Calculated properties

r2SCAN+rVV10 predicts that the band of the bend of AsH bonded to As and two Ga (the lower in wavenumber of 2 such; 4 modes per cell) on GaAs(100)-(2×2), ending in As dimers with one H each (simulation cell of 1.3 nm²) (remark: not checked against measurements) has an IR intensity per cell from the dynamic dipole normal to the surface of 0.2 km/mol.
r2SCAN+rVV10 gives the reaction Si-Si + H2 → Si-H + H-Si of one molecule with one Si-Si bond in a-Si:H with 10 at.% H (H12Si108 model) (for cleavage of one 2.37 Å bond selected for a low saddle-point energy, between the attacked Si (bonded to 4 Si) and the leaving Si (bonded to 4 Si, at 84°, 121° and 131° to the bond)) (remark: this method missed its lab check on reaction energies; a learned potential made the glass; some cells of the glass have a lower form) an energy of reaction from the separated gas molecule and glass, negative when energetically favored of 0.23 eV.
transition-state theory on HSE06-D3(BJ)//r2SCAN+rVV10 gives the reaction O-H* + MoO2Cl2 → O-MoO2Cl* + HCl at a full inhibitor layer of butanethiol (bound by BuSH + OH* → C4H9S* + H2O; 3.3 per nm²), less one molecule per cell, on non-crystalline HfO2 with 6.7 surface OH groups per square nanometer (lateral cell area 1.19 nm², under 10 Pa of gas) (remark: not checked against measurements; one patch of a glass that a learned potential made; with estimated vibrations) an Arrhenius activation energy of the surface reaction starting from the adsorbed state at 400 °C of 0.58 eV, a base-10 logarithm of the unimolecular rate constant from the adsorbed state in s⁻¹ at 400 °C of 8.9, a log10 k_r (reverse reaction, k_r in s⁻¹) at 400 °C of 10.9, a k_B T² d ln k_des/dT for the gaseous product at 400 °C of 0.37 eV, a log10 of the desorption rate constant of the gaseous product in s⁻¹ at 400 °C of 12.9 and a log10 of the fraction of impinging molecules that react at 400 °C of -0.1.
rev-vdW-DF2 gives the CH2CHC* → CHCHC* + H* step on the Ni-terminated δ-Ni2Si(100) slab (axes b < a < c) (remark: not checked against measurements) a Δ_rE for separately adsorbed species of 0.07 eV.